Simulation summary

At the DFT (PBEsol) level, perovskite SrTiO3 with 3 Ba for Sr in 4 formula units (lowest arrangement found, (001) film at +1% biaxial strain, space group Pmm2) (remark: not checked against measurements; for one orientation of the dopants) shows a strain energy relative to the stress-free cell of 4.0 meV per formula unit and a mean in-plane stress (positive if tensile) of 1.2 GPa.

At the DFT-LDA level, the rutile polymorph of TiO₂ ((100) film at +0.5% biaxial strain, space group Pnnm) (remark: not checked against measurements) shows a strain energy relative to the stress-free cell of 1.6 meV per formula unit and a mean in-plane stress (positive if tensile) of 1.6 GPa.

At the DFT (PBEsol) level, rutile TiO2 with 1 Zr for Ti in 8 formula units ((110) film clamped to the lattice of IrO2, space group Cm) (remark: not checked against measurements; for one orientation of the dopants; its symmetry isn't settled) shows a strain energy relative to the stress-free cell of 110.0 meV per formula unit, a mean in-plane stress (positive if tensile) of 2.8 GPa, a strain imposed on the film's plane through the basal lattice constant (positive if tensile) of -3.49 % and a strain imposed on the film's plane through lattice constant c (positive if tensile) of 5.83 %.

At the r²SCAN+rVV10 level, perovskite-structured LaLuO₃ ((001)-oriented film under -2% biaxial strain, space group P21/m) (remark: not checked against measurements) shows a strain energy relative to the stress-free cell of 52.6 meV per formula unit and a mean in-plane stress (positive if tensile) of -5.9 GPa.

According to r²SCAN+rVV10, rutile TiO2 with 1 Hf for Ti in 8 formula units ((110) film at +2% biaxial strain, space group C2/m) (remark: not checked against measurements; for one orientation of the dopants; its symmetry isn't settled) has a strain energy relative to the stress-free cell of 32.2 meV per formula unit and a mean in-plane stress (positive if tensile) of 7.4 GPa.

At the r²SCAN+rVV10 level, perovskite-structured CaTiO₃ ((110)-oriented film under 0% biaxial strain, space group P-1) (remark: not checked against measurements) shows a strain energy relative to the stress-free cell of 2.5 meV per formula unit and a mean in-plane stress (positive if tensile) of -0.1 GPa.

According to DFT-LDA, perovskite-structured KNbO₃ ((001)-oriented film under 0% biaxial strain, space group R3m) (remark: not checked against measurements) has a strain energy relative to the stress-free cell of 0.0 meV per formula unit and a mean in-plane stress (positive if tensile) of 0.0 GPa.

According to r²SCAN+rVV10, the Ruddlesden–Popper (RP) compound Sr₂TiO₄ ((001) film at +3% biaxial strain, space group Fmm2) (remark: not checked against measurements; functionals give different space groups) has a strain energy relative to the stress-free cell of 132.1 meV per formula unit and a mean in-plane stress (positive if tensile) of 6.4 GPa.

At the DFT (PBEsol) level, perovskite-structured BaZrO₃ ((001) film at +1% biaxial strain, space group Fmmm) (remark: not checked against measurements; its symmetry isn't settled) shows a strain energy relative to the stress-free cell of 13.8 meV per formula unit and a mean in-plane stress (positive if tensile) of 3.1 GPa.

According to DFT (PBEsol), the rutile polymorph of TiO₂ (C2 film, (100) orientation, epitaxially clamped to MoO₂) (remark: not checked against measurements) has a strain energy relative to the stress-free cell of 150.4 meV per formula unit, a mean in-plane stress (positive if tensile) of -9.3 GPa, a strain imposed on the film's plane through the basal lattice constant (positive if tensile) of 5.49 % and a strain imposed on the film's plane through lattice constant c (positive if tensile) of -5.65 %.

According to DFT (PBEsol), a perovskite cell of 4 SrTiO₃ units with 1 of its titanium atoms replaced by hafnium ((110) epilayer with -2% biaxial strain, sp. gr. P1) (remark: not checked against measurements; for one orientation of the dopants) has a strain energy relative to the stress-free cell of 57.2 meV per formula unit and a mean in-plane stress (positive if tensile) of -6.7 GPa.

According to DFT (PBEsol), rutile TiO2 with 2 Al for Ti and 1 O vacancy in 16 formula units (lowest arrangement found, (110) film clamped to the lattice of RuO2, space group Cm) (remark: not checked against measurements; the rutile cell can't hold a distortion that may lower it; for one orientation of the dopants) has a strain energy relative to the stress-free cell of 81.6 meV per formula unit, a mean in-plane stress (positive if tensile) of 5.0 GPa, a strain imposed on the film's plane through the basal lattice constant (positive if tensile) of -2.48 % and a strain imposed on the film's plane through lattice constant c (positive if tensile) of 5.49 %.

According to DFT-LDA, rutile TiO2 with 1 Al for Ti and 1 interstitial H in 8 formula units (lowest arrangement found, (110) film clamped to the lattice of IrO2, space group P1) (remark: not checked against measurements) has a strain energy relative to the stress-free cell of 159.7 meV per formula unit, a mean in-plane stress (positive if tensile) of 8.3 GPa, a strain imposed on the film's plane through the basal lattice constant (positive if tensile) of -2.19 % and a strain imposed on the film's plane through lattice constant c (positive if tensile) of 7.76 %.

At the r²SCAN+rVV10 level, rutile TiO2 with 2 Al for Ti and 1 O vacancy in 16 formula units (lowest arrangement found, (100) film at -2% biaxial strain, space group Cm) (remark: not checked against measurements; the rutile cell can't hold a distortion that may lower it) shows a strain energy relative to the stress-free cell of 24.7 meV per formula unit and a mean in-plane stress (positive if tensile) of -6.5 GPa.

At the r²SCAN+rVV10 level, perovskite-structured LaScO₃ ((001)-oriented film under -3% biaxial strain, space group P21/m) (remark: not checked against measurements) shows a strain energy relative to the stress-free cell of 117.8 meV per formula unit and a mean in-plane stress (positive if tensile) of -9.8 GPa.

According to DFT-LDA, perovskite SrTiO3 with 1 Zr for Ti in 4 formula units ((001) film clamped to the lattice of SrRuO3, space group P1) (remark: not checked against measurements; functionals give different space groups; for one orientation of the dopants) has a strain energy relative to the stress-free cell of 2.2 meV per formula unit, a mean in-plane stress (positive if tensile) of -1.3 GPa and an imposed biaxial strain (positive if tensile) of -1.12 %.

At the r²SCAN+rVV10 level, perovskite-structured CaHfO₃ ((110) epilayer, -2% equibiaxial strain, Pnma) (remark: not checked against measurements) shows a strain energy relative to the stress-free cell of 24.4 meV per formula unit and a mean in-plane stress (positive if tensile) of -4.2 GPa.

According to DFT-LDA, perovskite-structured SrHfO₃ ((110) epilayer, +2% equibiaxial strain, Pnma) (remark: not checked against measurements) has a strain energy relative to the stress-free cell of 42.8 meV per formula unit and a mean in-plane stress (positive if tensile) of 5.4 GPa.

According to DFT (PBEsol), the Ruddlesden–Popper (RP) compound Ca₃Hf₂O₇ ((001) film at +2% biaxial strain, space group Cmc21) (remark: not checked against measurements) has a strain energy relative to the stress-free cell of 133.3 meV per formula unit and a mean in-plane stress (positive if tensile) of 5.4 GPa.

According to DFT-LDA, a perovskite cell of 8 SrTiO₃ units with 4 of its strontium atoms replaced by calcium (one quasi-random supercell, (110)-oriented film, +2% epitaxial strain, P1 symmetry) (remark: not checked against measurements; the perovskite cell's tilts and polarity may come from its cation order; for one orientation of the dopants) has a strain energy relative to the stress-free cell of 55.7 meV per formula unit.

According to DFT (PBEsol), rutile-type TiO₂ with 1 Ge substituted for Ti per 8 formula units ((001) epilayer with +2% biaxial strain, sp. gr. P1) (remark: not checked against measurements) has a strain energy relative to the stress-free cell of 24.2 meV per formula unit and a mean in-plane stress (positive if tensile) of 5.9 GPa.

At the DFT-LDA level, the rutile polymorph of TiO₂ ((110) film strained 25% of the way to the lattice of RuO2, space group Cmmm) (remark: not checked against measurements) shows a strain energy relative to the stress-free cell of 7.1 meV per formula unit, a mean in-plane stress (positive if tensile) of 2.0 GPa, a strain imposed on the film's plane through the basal lattice constant (positive if tensile) of -0.67 % and a strain imposed on the film's plane through lattice constant c (positive if tensile) of 1.35 %.

At the DFT (PBEsol) level, the Ruddlesden–Popper (RP) compound Sr₅Ti₄O₁₃ ((001) film at 0% biaxial strain, space group Ccc2) (remark: not checked against measurements) shows a strain energy relative to the stress-free cell of 0.0 meV per formula unit and a mean in-plane stress (positive if tensile) of 0.0 GPa.

At the DFT-LDA level, rocksalt MgO ((001)-oriented film under -1% biaxial strain, space group I4/mmm) (remark: not checked against measurements) shows a strain energy relative to the stress-free cell of 4.3 meV per formula unit and a mean in-plane stress (positive if tensile) of -4.0 GPa.

According to DFT (PBEsol), rutile-phase TiO₂ containing 1 Mg in place of Ti and 1 vacant O site per 8 formula units (film orientation: (001), biaxial strain: 0%, space group: Cm, configuration: lowest in energy found) (remark: not checked against measurements) has a strain energy relative to the stress-free cell of 0.0 meV per formula unit and a mean in-plane stress (positive if tensile) of 0.0 GPa.

At the DFT (PBEsol) level, rocksalt MgO with 1 Mg replaced by Be in a supercell of 16 formula units ((111) film, -1% epitaxial strain, Cm phase) (remark: not checked against measurements) shows a strain energy relative to the stress-free cell of 2.8 meV per formula unit and a mean in-plane stress (positive if tensile) of -3.0 GPa.

At the r²SCAN+rVV10 level, TiO₂:Al,H (rutile, 1 Al_Ti + 1 H_i in 8 f.u.) ((101) epilayer commensurately strained on RuO₂, most stable atomic arrangement identified, sp. gr. P1) (remark: not checked against measurements; for one orientation of the dopants) shows a strain energy relative to the stress-free cell of 11.8 meV per formula unit, a mean in-plane stress (positive if tensile) of -4.1 GPa, a strain imposed on the film's plane through the basal lattice constant (positive if tensile) of -2.46 % and a strain imposed on the film's plane through lattice constant c (positive if tensile) of 5.56 %.

At the DFT (PBEsol) level, the Ruddlesden–Popper (RP) compound Sr₄Ti₃O₁₀ ((001) film at -2% biaxial strain, space group Cmce) (remark: not checked against measurements) shows a strain energy relative to the stress-free cell of 162.9 meV per formula unit and a mean in-plane stress (positive if tensile) of -6.1 GPa.

According to DFT-LDA, (Al, Ta) co-doped rutile TiO₂ with 1 Al and 1 Ta on Ti sites in 8 formula units (film orientation: (001), biaxial strain: 0%, space group: Cm, configuration: lowest in energy found) (remark: not checked against measurements) has a strain energy relative to the stress-free cell of 0.0 meV per formula unit and a mean in-plane stress (positive if tensile) of 0.0 GPa.

At the DFT-LDA level, rutile TiO2 with 2 Al for Ti and 1 O vacancy in 8 formula units (lowest arrangement found, (101) film clamped to the lattice of SnO2, space group P1) (remark: not checked against measurements) shows a strain energy relative to the stress-free cell of 165.7 meV per formula unit, a mean in-plane stress (positive if tensile) of 13.7 GPa, a strain imposed on the film's plane through the basal lattice constant (positive if tensile) of 4.90 % and a strain imposed on the film's plane through lattice constant c (positive if tensile) of 9.05 %.

At the r²SCAN+rVV10 level, the Ruddlesden–Popper (RP) compound Ca₂TiO₄ ((001)-oriented film, -2% in-plane biaxial strain, Pbca phase) (remark: not checked against measurements) shows a strain energy relative to the stress-free cell of 23.9 meV per formula unit and a mean in-plane stress (positive if tensile) of -2.1 GPa.

At the DFT-LDA level, perovskite-structured BaSnO₃ ((001) film at +3% biaxial strain, space group Fmmm) (remark: not checked against measurements; its symmetry isn't settled) shows a strain energy relative to the stress-free cell of 112.5 meV per formula unit and a mean in-plane stress (positive if tensile) of 8.3 GPa.